First-principles data

spinel zinc gallium oxide | r2SCAN+rVV10 | volume 10.2 Å³/atom